Calculated properties

formula & symmetry & functional & result \\
\hline
Li$_{3}$LaAg$_{2}$Au$_{2}$ & C2/m & GGA-PBEsol & mean distance from Au to its 10 nearest neighbours 2.903 Å \\
Pt$_{2}$AgAuGa$_{4}$ & Pm & r²SCAN & mean distance from Au to its 10 nearest neighbours 2.823 Å; mean distance from Ag to its 10 nearest neighbours 2.825 Å \\
Pd$_{7}$AuAl$_{8}$ & Cm & r²SCAN & mean distance from Au to its 10 nearest neighbours 2.790 Å; mean distance from Pd to its 10 nearest neighbours 2.757 Å \\
Sc$_{2}$CuAuGa$_{2}$ & Pmc2$_{1}$ & r²SCAN & mean distance from Au to its 10 nearest neighbours 2.841 Å \\